Simulation summary

Crystal	Case	Theory	Remark	Result
Ge–Zr pair (neutral atoms, isolated)	Ge → Zr (at rest), vs. E_lab, classical scattering on the repulsive part of V(r), lowest state found	scalar-relativistic r2SCAN	not checked against measurements	nuclear stopping cross-section S_n(E) at E = 180 eV 389 eV Å²; nuclear stopping cross-section S_n(E) at E = 539 eV 715 eV Å²; nuclear stopping cross-section S_n(E) at E = 1796 eV 1280 eV Å²; nuclear stopping cross-section S_n(E) at E = 5389 eV 2060 eV Å²
Cd–Os pair (neutral atoms, isolated)	Cd → Os (at rest), vs. E_lab, classical scattering on the repulsive part of V(r), lowest state found	scalar-relativistic r2SCAN	not checked against measurements	nuclear stopping cross-section S_n(E) at E = 159 eV 404 eV Å²; nuclear stopping cross-section S_n(E) at E = 477 eV 785 eV Å²; nuclear stopping cross-section S_n(E) at E = 1591 eV 1530 eV Å²; nuclear stopping cross-section S_n(E) at E = 4773 eV 2600 eV Å²
an isolated pair of neutral P and Cr atoms	lowest electronic state found, classical scattering by the repulsive part of the potential, P striking Cr at rest, by laboratory energy	scalar-relativistic r2SCAN	not checked against measurements	nuclear stopping cross-section S_n(E) at E = 160 eV 228 eV Å²; nuclear stopping cross-section S_n(E) at E = 479 eV 410 eV Å²; nuclear stopping cross-section S_n(E) at E = 1596 eV 646 eV Å²; nuclear stopping cross-section S_n(E) at E = 4787 eV 870 eV Å²
an isolated pair of neutral F and Ca atoms	lowest electronic state found, classical scattering by the repulsive part of the potential, F striking Ca at rest, by laboratory energy	scalar-relativistic r2SCAN	not checked against measurements	nuclear stopping cross-section S_n(E) at E = 147 eV 142 eV Å²; nuclear stopping cross-section S_n(E) at E = 442 eV 247 eV Å²; nuclear stopping cross-section S_n(E) at E = 1474 eV 390 eV Å²; nuclear stopping cross-section S_n(E) at E = 4422 eV 470 eV Å²